Simulation summary

ZnHg₂CdTe₄ [P4̄m2], (110) in-plane biaxial strain of -2% by HSE06 => calculated minimum direct energy gap 0.742 eV, elastic strain energy 4.168 meV per atom, mean in-plane normal stress in the tension-positive convention -1.007 GPa
ScBi₃S₃Te₃ [Pm] by MS-B86bl => calculated minimum direct energy gap 1.137 eV
RbYSTe [R3m] by EV93 => calculated minimum direct energy gap 2.489 eV
AlSbSiS [P3m1] by HSE06+D3(BJ) => calculated minimum direct energy gap 1.583 eV
In₂HgSe₂Te₂ [C2] by GW (G₀W₀@HSE06) => calculated minimum direct energy gap 1.454 eV
OsRbCsO₂F₄ [Cm] by r²SCAN => calculated minimum direct energy gap 1.655 eV
SnAlTe₃ [P3̄1m] by r2SCAN+rVV10 => calculated minimum direct energy gap 1.062 eV
BiZn₂SbO₆ [R3̄] by HISS => calculated minimum direct energy gap 4.650 eV, hole conductivity effective mass (directional harmonic mean) 0.998 m_0, Hill-averaged shear modulus G_H 59.96 GPa, Young's modulus (Voigt–Reuss–Hill average) 160.2 GPa, single-crystal elastic constant C11 289.5 GPa, single-crystal elastic constant C12 137.8 GPa
ZnSiN2 [P3m1], +1.5% uniaxial strain along [11-20] by LDA+U => calculated minimum direct energy gap 0.998 eV
alpha-RbN3 [I4/mcm] by HSE06 => calculated minimum direct energy gap 5.529 eV
Ga₂InBAs₄ [Pm] by HISS => calculated minimum direct energy gap 0.762 eV, hole conductivity effective mass (directional harmonic mean) 0.144 m_0
Mg₂GeO₄ [Fd3̄m], ε_[001] = +3%, uniaxial by HISS => calculated minimum direct energy gap 6.482 eV, elastic strain energy 6.434 meV per atom, uniaxial tensile stress (negative in compression) 6.904 GPa [experiment: Mg2GeO4 (spinel, Fd-3m): optical gap = 5.1 eV (film, spectroscopic ellipsometry)]